the reactant complex of the gas-phase protolysis PtF6 + HI → PtF5I + HF, triplet
functional: ωB97X-D3(BJ)
entropy at 298 K and 1 bar relative to the separated reactants: -99.2 J/(mol K)
F-I distance (additional bond between the two reactants): 2.38 Å
F-I Mayer bond order (additional bond between the two reactants): 0.35
total Hirshfeld charge on the first reactant's atoms: -0.55 e
net spin population on the first reactant's atoms: 1.25

reaction Pt(MeCp)* + O* → Pt* + cyclo[C(CH3)(O)CHCHCHCH]* on Pt(111)
functional: optB88-vdW//rev-vdW-DF2
remark: this method puts whole depositions too far uphill
reaction energy (each species adsorbed separately): 0.39 eV

an antiparallel bilayer of CdCl2 sliding from AbC AcB to AbC BaC stacking, sites lettered from the bottom, anions in capitals
functional: r²SCAN+rVV10
remark: not checked against measurements
change in the electrostatic potential step (vacuum above minus below): 29.6 mV
switchable 2D polarization (half the magnitude of the change in the vertical dipole per area): 0.131 pC/m
interlayer binding energy: 11.68 meV/Å²
sliding barrier: 13.75 meV per unit cell
sliding barrier per area: 1.092 meV/Å²
peak interlayer shear stress: 252 MPa

fluorite CaF2, copper interstitial (Cu_i), minimum-energy geometry along the jump path
functional: DFT (r2SCAN)
remark: a rival form or path lies close; not checked against measurements
relaxation volume (charge +2, Fermi level at the valence band top): 19.3 Å³
relaxation volume (charge +2, Fermi level at the conduction band bottom): 40.8 Å³

gas-phase formation of InH3 and CH4 from InH2(CH3) and H2 by protonolysis
functional: ωB97X-D3(BJ)
In-H distance (new bond in the first product): 1.72 Å
In-H Mayer bond order (new bond in the first product): 0.96
Hirshfeld charge on the In in the first product: 0.45 e
H-C distance (new bond in the second product): 1.10 Å
H-C Mayer bond order (new bond in the second product): 1.00

zinc-blende AsGa (No. 216), boron–oxygen defect pair (B_Ga–O_As), charge 0, spin 1/2, about C3v symmetry, nucleus: Ga with 4 As at 2.46 Å, 7.62 Å from the atom with the most spin, mean of 3 alike
functional: r²SCAN on HSE06 geometries
remark: this charge is never the stable one; the isotropic part lacks core polarization; in a test radical the isotropic part was over 25% off the all-electron value
isotropic ⁶⁹Ga hyperfine coupling a: 29.0 MHz
axial ⁶⁹Ga hyperfine coupling b (A∥ = a + 2b): 1.19 MHz

zinc-blende AlAs (F-43m), He migration by the interstitial mechanism, path: the lowest for long-range travel, charge 0
functional: DFT (PBEsol)
remark: not checked against measurements
lowest principal value of the saddle's elastic dipole less the ground state's orientation average (positive if it expands the crystal): -2.0 eV
middle principal value of the saddle's elastic dipole less the ground state's orientation average (positive if it expands the crystal): 2.8 eV
highest principal value of the saddle's elastic dipole less the ground state's orientation average (positive if it expands the crystal): 2.8 eV

Ti2AlN (P63/mmc), cleavage on the (0001) plane, MAX-phase structure, cut between atomic planes 2.24 Å apart, with Ti outermost on one side and Al on the other
functional: DFT (r2SCAN)
remark: r2SCAN probably overstates the clean faces' magnetism
largest atomic magnetic moment (at a rigid opening of 2.6 Å): 0.36 μB
largest atomic magnetic moment (at a rigid opening of 3.6 Å): 0.45 μB
largest atomic magnetic moment (rigidly separated, far apart): 0.48 μB

Ni(dmap)2 adsorbed on Ni/Si-terminated NiSi(111) precovered with 2.6 N(CH3)2 per nm², 1.54 nm² cell, dmap: 1-dimethylamino-2-propoxide
functional: r²SCAN+rVV10//rev-vdW-DF2
remark: the same calculation in rev-vdW-DF2 missed its lab check on clean surfaces; the layer rearranges into a higher form than its reference, and a lower one may exist
adsorption energy (negative if bound): -2.84 eV

the reaction Mo((CH3)3CN)2Cl2* → Mo((CH3)3CN)2Cl* + Cl* on Mo(110) precovered with 24.0 B per nm², 1.75 nm² cell
functional: harmonic transition-state theory on RPBE//rev-vdW-DF2
remark: the barrier may be far too high, as the path may not begin at the reactant's lowest pose; the search may have missed a lower arrangement of the layer; no saddle was found on the path; may be too fast, as any rise to the separated fragments isn't counted
log10 of the reaction probability per collision from the gas (300 °C): -14.1

iPrOH adsorbed on Ge(100)-(2×1), with one OH and one H on each dimer, and every OH on the same side of the row, coverage 0.78 per nm², intact
functional: rev-vdW-DF2//r²SCAN+rVV10
remark: not checked against measurements
adsorption energy (negative if bound): -0.82 eV

In2O3 (No. 206), C-type structure, uniaxial tensile stress along [110]
functional: RPBE
true tensile stress (at 1% tensile strain): 1.39 GPa
true tensile stress (at 2.5% tensile strain): 3.33 GPa
true tensile stress (at 5% tensile strain): 6.21 GPa
true tensile stress (at 7.5% tensile strain): 8.60 GPa
true tensile stress (at 10% tensile strain): 10.5 GPa
true tensile stress (at 12.5% tensile strain): 11.6 GPa

diamond (C), substitutional beryllium (Be_C), +1 charge state, S = 3/2, nearly tetrahedral (Td) symmetry
functional: hybrid DFT (HSE06)
remark: such values missed their lab check; not corrected for spin contamination; values under 150 MHz may be the supercell's
zero-field splitting D (spin-spin part only): 0.00 MHz
size of the zero-field splitting E (spin-spin part only): 0.00 MHz

bare monoclinic ZrO2(001), ordered monolayer of the alcohol C10H5F17O (R-OH → RO* + H*, R = 1H,1H,2H,2H-perfluorodecyl, H* on a surface anion)
functional: BEEF-vdW on rev-vdW-DF2 geometries
remark: not checked against measurements; the surface may rebuild to a lower form; a small difference, which magnifies errors
reaction energy per added molecule (on going from 2.48 to 3.73 per nm², negative if favourable): -1.8 eV

reaction ZrCpCl3* → ZrCl3* + (Cp)* on Si-terminated ZrSi2(021) (axes c < a < b)
functional: r²SCAN+rVV10//rev-vdW-DF2
remark: this method puts whole depositions too far uphill
reaction energy (each species adsorbed separately): 0.01 eV

alpha-Al2O3, magnesium–zinc defect pair (Mg_Al–Zn_Al), charge -1, spin 1/2, about C1 symmetry, nucleus: Mg with 6 O at 1.93 to 2.09 Å, part of the defect, 1.98 Å from the atom with the most spin
functional: DD-PBE0 on HSE06 geometries
remark: HSE06, which gave the structure, may spread the hole too far; the isotropic part lacks core polarization
isotropic ²⁵Mg hyperfine coupling a: 2.40 MHz
axial ²⁵Mg hyperfine coupling b (A∥ = a + 2b): -0.42 MHz

reaction Mo((CH3)3CN)2(N(CH3)2)2* → Mo((CH3)3CN)2(CH3NCH2)(N(CH3)2)* + H* on Si-terminated tetragonal MoSi2(112) precovered with 4.8 CH3 per nm², slab cell with a surface area of 1.65 nm²
functional: r²SCAN+rVV10//rev-vdW-DF2
remark: the same calculation in rev-vdW-DF2 missed its lab check on clean surfaces' barriers; the barrier may be too high, as the path starts above the reactants' lowest state; the surface itself rearranges; the layer rearranges into a higher form than its reference, and a lower one may exist
activation barrier from the adsorbed reactant: 1.98 eV
energy of the transition state relative to the gas-phase reactant: 1.31 eV

chromium-doped zinc blende GaN, 25 at.% on the cation sublattice, stress-free, Ga36Cr12N48 SQS supercell, one configuration
functional: DFT (r2SCAN)
remark: not checked against measurements; a structure has almost no gap, so the k-mesh may be too coarse
energy relative to the wurtzite phase: -4.8 meV per formula unit

In-Zn-O in the amorphous phase (In:Zn at. ratio 1:3), Zn atom (bonded to 4 O; 2.49 Å from the defect) at interstitial H (charge +1; as a hydroxyl; nearest metals Zn at 2.3 Å, Zn at 2.5 Å, Zn at 2.5 Å, Zn at 2.5 Å and In at 2.6 Å)
functional: DFT (r2SCAN)
remark: such values missed their lab check; a learned potential made the glass
quadrupole coupling C_Q of ⁶⁷Zn: -15.5 MHz
field-gradient asymmetry η: 0.76

ligand exchange [Ge(C2O4)(OH)4]²⁻ + C2H2O4 → [Ge(C2O4)2(OH)2]²⁻ + 2 H2O in water, ligand, in any protonation state: oxalate
functional: ωB97M-V/C-PCM//B3LYP-D4 with no outer waters
remark: not checked against measurements, and ωB97M-V/SMD's mean absolute error on binding constants is 9.3 log units
log10 of the equilibrium constant at 25 °C: 19.7

encounter complex for gas-phase conversion of ScBr3 and SiCl4 into ScBr2Cl and SiBrCl3 by ligand exchange, multiplicity = 1
functional: ωB97X-D3(BJ)
entropy at 298 K and 1 bar relative to the separated reactants: -147.1 J/(mol K)
total Hirshfeld charge on the first reactant's atoms: -0.31 e

additional tantalum atom in the amorphous Ru50Ti50 matrix, inserted into the largest voids, then relaxed, average over sites
functional: DFT (r2SCAN)
remark: not checked against measurements; a learned potential made the glass
solution energy (against bulk Ta): 0.68 eV
solution energy at the easiest hop's saddle (against bulk Ta): 1.80 eV

Re (No. 194), freestanding 1.78-nm-thick (0001)-oriented thin film, conduction along [1-100] at 300 K, 8 atomic planes thick
functional: RPBE on rescaled r²SCAN geometries
remark: not checked against measurements
ballistic conductance per width (Fermi level shifted by -0.2 eV): 30.8 G₀/nm
ballistic conductance per width (Fermi level shifted by -0.1 eV): 27.3 G₀/nm
ballistic conductance per width (Fermi level shifted by +0.1 eV): 22.7 G₀/nm
ballistic conductance per width (Fermi level shifted by +0.2 eV): 23.4 G₀/nm

uncoated θ-TaN(0001) whose outermost layer is Ta, ordered monolayer of the thiol C12H26S (R-SH → RS* + ½ H2, R = dodecyl), 5.38 × 10¹⁴ molecules/cm², 2 per cell
functional: rev-vdW-DF2
remark: this kind of calculation missed its lab check
monolayer thickness (from the uncoated surface's top atom to the molecules', not counting H): 15.9 Å

alpha-quartz SiO2 (P3221), N on O's site next to interstitial H, net spin 1 μB at charge +1 and 0 μB at charge 0
functional: DD-r²SCAN
remark: such values missed their lab check
vertical emission energy if radiative (electron capture at charge +1): 6.08 eV
vertical photoionization energy (electron release from charge 0): 9.08 eV
vertical emission energy if radiative (hole capture at charge 0): 1.50 eV
vertical photoionization energy (hole release from charge +1): 4.50 eV

clean Si(001)-2×1, band of the symmetric Si-Cl stretch of Cl bonded to Si (mixed with the Ge-Si stretch of Si bonded to three Cl and Ge; one mode per cell) at the reacting site after the step SiHCl3(g) → SiCl3* + H* (at the two atoms of one dimer (bare Ge and bare Ge)), 2.4 nm² cell
functional: DFT (PBEsol)
remark: not checked against measurements; the product may have lower forms; rough, from few k-points
infrared intensity (per cell, summed over both in-plane directions): 210 km/mol

Cu substituting for Ti at the Σ5 (310)[001] symmetric tilt grain boundary in rock-salt TiN, solute concentration at the boundary of 1 atom/0.57 nm²
functional: RPBE
remark: not checked against measurements
Rice-Wang change in the work of separation per solute atom (negative if embrittling) (solute at its most stable site on either fracture surface): -0.32 eV

gaseous NiF(acac), name: (acetylacetonato)fluoronickel
functional: binary-encounter-Bethe (BEB) theory on G0W0 levels//ωB97X-D3(BJ)
remark: not checked against measurements
total electron-impact ionization cross section at 10 eV: 0.0688 Å²
total electron-impact ionization cross section at 12 eV: 0.461 Å²
total electron-impact ionization cross section at 15 eV: 1.71 Å²
total electron-impact ionization cross section at 20 eV: 5.22 Å²
total electron-impact ionization cross section at 30 eV: 10.9 Å²
total electron-impact ionization cross section at 50 eV: 16.6 Å²

a single Ag adatom on monolayer h-BN
functional: r²SCAN+rVV10
remark: this method missed its lab check on metal adatoms
adsorption energy from the free atom (negative if bound): -0.294 eV

oxidative attack by aqueous peroxyacetic acid on the Ge–H bond of the Ge model cluster Ge(GeH3)2F-H, explicit solvation by 3 extra waters, 1 molar etchant, oxidation in more than one elementary step
functional: r²SCAN-D4/SMD//B3LYP-D4
remark: this method missed its lab check
Gibbs energy of the second transition state relative to the separated reactants (Ge-O forms, H-O forms, Ge-H breaks and O-O breaks, 25 °C): 61.1 kJ/mol

ordered Hf0.5Zr0.5O2 (No. 7), silicon–vacancy defect pair (Si_Hf–V_O), on the O sublattice with 2 Hf and 1 Zr neighbours, average bond length 2.11 Å, total magnetization 0 μB for q = 0 and 1 μB for q = -1, in a metastable structure at q = -1
functional: DD-r²SCAN
remark: it has rearranged away from the named sites; such barriers missed their lab check, and real ones can be far lower
classical capture barrier from the configuration-coordinate curves (electron capture at charge 0): 0.00 eV
Marcus capture barrier (electron capture at charge 0): 0.00 eV

gas-phase dissociation LaCp2H⁻ → LaCpH⁻ + Cp
functional: ωB97M-V//ωB97X-D3(BJ)
remark: not checked against measurements
dissociation energy at 0 K: 4.29 eV